| Crystal | Space group | Case | Functional | Result |
|---|---|---|---|---|
| Ca7Bi3O2 | I4/mmm | +2.4% biaxial strain in the (001) plane | PET-OMat-S (machine-learned potential) | energy relative to the unstrained structure 6.666 meV/atom; half-trace of the in-plane stress tensor (compression negative) 1.679 GPa |
| BaSrPt₂Sn₆ | Amm2 | - | PET-OMAD-S (machine-learned potential) | cell volume per atom 26.1 Å^3/atom |
| MgZnGa₂Al₂O₈ | Imm2 | biaxially strained by -1.5% in the (001) plane, cell otherwise fixed | mTASK | onset of the high-absorption region (α ≥ 10/μm) 6.878 eV; reflectance R at λ = 589 nm 6.207 %; optical constant n at 589 nm 1.664; absorption index k at 589 nm 0.000; optical constant n at 193 nm 1.870; absorption index k at 193 nm 0.103 |
| La₂ScAlO₆ | C2/m | - | vdW-DF2 | theoretical Eg^dir 3.963 eV |